DFT results

Calculations on Mn4 Nb5 W1 (101) in No. 123 (12.0 Å film) with r²SCAN yield an E_vac − E_F of 4.0 eV.
Calculations on a two-dimensional crystal of As1 Ni5 Te2 in No. 139 (3 layers) with r2SCAN+rVV10 yield an electronic density of states near the Fermi level (within about 0.2 eV) of 0.682 states/eV per atom.
With r²SCAN, we obtain for Ge1 Pt6 Sc8 Sn1 in No. 42 an E_f of -1.2 eV per atom.
With r²SCAN, we obtain for B-site O in AlB2-type titanium diboride in No. 191 (1 in 16) an energy of substitution of 2.8 eV.
Calculations on As-site Sn (site 5 of 6) in As6 In7 Sb1 in No. 1 (1 in 12) with r2SCAN+D3(BJ)+SOC (remark: doubtful: it includes the strain energy of another functional's geometry) yield an energy of substitution of 1.4 eV.
Calculations on Al1 Co3 Sc2 (10-10) in No. 194 (4.3 Å film) with GGA-PBEsol yield an electronic density of states near the Fermi level (within about 0.2 eV) of 1.274 states/eV per atom, a degree of spin polarisation around E_F of -57.44 % and a largest atomic spin magnetic moment of 1.253 μB.
Calculations on cobalt diselenide (100) in No. 12 (8.8 Å film) with MACE-MPA-0 (machine-learned potential) yield a surface energy γ of 0.3 J m⁻².
Calculations on vanadium-site Sn in Ir1 Mo1 V2 in No. 225 (1 in 16) with HSE yield an electronic density of states near the Fermi level (within about 0.4 eV) of 0.672 states/eV per atom.
With GGA-PBEsol, we obtain for Mn-site Fe in Cs2 Mn1 Sn1 Te4 in No. 2 (1 in 4) an energy of substitution of 0.7 eV.
Calculations on Co1 Pd1 Y4 (010) in No. 15 (13.1 Å film) with HSE yield an electronic density of states near the Fermi level (within about 0.2 eV) of 0.882 states/eV per atom.
With r2SCAN+SOC, we obtain for Ti-site Hf in Heusler TiCu2Al (1 in 8) an electronic density of states near the Fermi level (within about 0.4 eV) of 0.407 states/eV per atom.
With r²SCAN, we obtain for Nb-site W in C1 N2 Nb1 Ta2 in No. 156 (1 in 4) an energy of substitution of 0.6 eV.
Calculations on Ag1 Al1 Mg6 (100) in No. 139 (4.5 Å film) with GGA-PBEsol yield a theoretical E_g of 0.0 eV.
Calculations on a neutral Co-site vacancy in C1 Co2 Mn1 Sc1 in No. 10 (30-atom cell) with BEEF-vdW yield an electronic density of states near the Fermi level (within about 0.4 eV) of 0.774 states/eV per atom, a degree of spin polarisation around E_F of -40.18 %, a total magnetic moment per cell of 11.62 μB and a largest atomic spin magnetic moment of 1.548 μB.
Calculations on N-site C (next to 5 Hf and 1 Zr) in Hf3 N4 Zr2 in No. 12 (8.33% C) with r²SCAN yield a lattice parameter along the a axis of 10.68 Å, a unit cell dimension b of 3.211 Å, a cell parameter along the c axis of 7.932 Å, an average of the 6 shortest interatomic distances from the doping site of 2.271 Å and a ΔV_atom/V_atom of 0.577 %.
Calculations on Al1 Ga1 Nb6 in No. 200 with r²SCAN yield a density of 7.856 g/cm3, a mean nearest-neighbor separation of 2.637 Å, a lattice parameter along the a axis of 5.171 Å, a mean Al–neighbor distance (12 nearest neighbors) of 2.883 Å and a mean Ga–neighbor distance (12 nearest neighbors) of 2.898 Å.
Calculations on tetragonal yttrium oxychloride (100) (7.7 Å film) with optB88-vdW yield an IP of 6.8 eV.
With GGA-PBEsol, we obtain for a neutral S-site vacancy in a sheet of Hf2 S6 Sn1 (36-atom cell) an IP of 6.3 eV.
With PET-OMAD-S (machine-learned potential), we obtain for Ir2 Pt2 Rh3 in No. 12 a bulk elastic modulus of 316 GPa.
With v2-sregTM, we obtain for a neutral Sb-on-Cu antisite in Ag1 Cu1 S4 Sb1 in No. 74 (28-atom cell) an electronic density of states near the Fermi level (within about 0.4 eV) of 0.456 states/eV per atom.
Calculations on the (101) surface of Rh2CoAl3 in P4/mmm (11.1 Å film) with HSE (remark: doubtful) yield an E_vac − E_F of 3.9 eV.
Calculations on Cu2 O2 Sr1 in No. 141 with GW (G₀W₀@r2SCAN) yield a theoretical maximum gap around the Fermi energy of 2.508 eV and a theoretical electronic gap between occupied and empty levels of 2.508 eV. Experiment gives Cu2 O2 Sr1 (I41/amd) an optical gap of 3.3 eV (tetragonal, direct, approximate).
With r²SCAN, we obtain for Sn-site As (next to 1 Ge, 1 Si and 2 Sn) in Ge2 Si4 Sn1 in No. 1 (1 in 4) an electronic density of states near the Fermi level (within about 0.4 eV) of 0.185 states/eV per atom.
With HSE, we obtain for La-site Ba (7-fold site) in lanthanum oxyorthosilicate in No. 14 (1 in 8) a theoretical maximum gap around the Fermi energy of 4.298 eV, a theoretical electronic gap between occupied and empty levels of 1.784 eV, a total magnetic moment per cell of 1 μB and a largest atomic spin magnetic moment of 0.796 μB. Experiment gives La2SiO5 (P21/c) an optical gap of 4.94 eV (undoped, indirect Tauc plot, diffuse reflectance).
Calculations on Co1 Mn4 Te6 in No. 148 with r²SCAN (remark: doubtful) yield a polycrystalline shear modulus in the Voigt-Reuss-Hill approximation of 19.90 GPa, a VRH Young's modulus of 53.02 GPa, an elastic tensor component C11 of 85.20 GPa, an elastic tensor component C12 of 39.12 GPa, an elastic tensor component C13 of 40.76 GPa and an elastic tensor component C33 of 65.51 GPa.
Calculations on a (11-20)-oriented film of Ba4 Ca1 Te5 (about 10 Å thick ({110} on the underlying cubic axes), with Pb for the outermost Ba) with HSE yield a theoretical minimum direct band gap of 1.458 eV.
With DFT-LDA, we obtain for the (010) surface of CuBSSe in Cc (14.4 Å film) an E_vac − E_CBM of 4.2 eV.
Calculations on Pd1 Sn3 Sr1 in No. 107 with optB88-vdW yield an electronic density of states near the Fermi level (within about 0.4 eV) of 0.323 states/eV per atom.
With optB86b-vdW, we obtain for neutral H in an interstitial position in As1 La2 Te1 in No. 166 (28-atom cell, from the pure elements) (remark: doubtful: it includes the strain energy of another functional's geometry) a ΔE_f of -0.2 eV.
With HSE, we obtain for V substituting for Ta in TaIrSi in Pnma (1 in 8) an electronic density of states near the Fermi level (within about 0.4 eV) of 0.190 states/eV per atom.
With PET-OMAD-S (machine-learned potential), we obtain for Ta8 W1 (100) in No. 139 (4.9 Å film) a surface energy γ of 2.7 J m⁻².
With r²SCAN, we obtain for H2 Sr2 Te1 (100) in No. 139 (6.2 Å film) a theoretical E_g of 0.0 eV.